{"compound": "diamond cubic Si", "space_group": "Fd-3m", "system": "Bi on Si's site next to interstitial N, net spin 1 μB at charge +1 and 0 μB at charge 0", "method": "DD-r2SCAN", "remark": "such values missed their lab check", "relaxation energy (charge +1, from the geometry of charge 0) [eV]": 0.29, "Huang Rhys factor (charge +1, from the geometry of charge 0)": 29, "effective phonon energy (charge +1, along the +1/0 configuration coordinate) [meV]": 10, "relaxation energy (charge 0, from the geometry of charge +1) [eV]": 0.39, "Huang Rhys factor (charge 0, from the geometry of charge +1)": 19, "effective phonon energy (charge 0, along the +1/0 configuration coordinate) [meV]": 20}